Simulation summary

Task: estimate the r2SCAN meta-GGA result for NaKPH [P3m1].
Answer: shear modulus (Hill average) 9.76 GPa, Young's modulus (Hill average) 25.05 GPa, elastic constant C11 48.23 GPa, elastic constant C12 19.58 GPa, elastic constant C13 4.18 GPa and elastic constant C33 31.01 GPa